DFT-r2SCAN run on GaAl2N3 in C222 finished: energy of formation = -1.34 eV per atom
DFT-HSE06 run on LiAg₂NbSe₂S₂ in P2 finished: calculated band gap = 2.23 eV
PET-OMat-S (machine-learned potential) run on In2AlGaN2Sb2 in Pm finished: volume = 22.7 Å³ per atom
DFT-r2SCAN run on MgZn5S4Se2 in P3m1, +2% biaxial strain in the (0001) plane, other dimensions held (remark: without LO-TO splitting) finished: top optical phonon = 376 cm⁻¹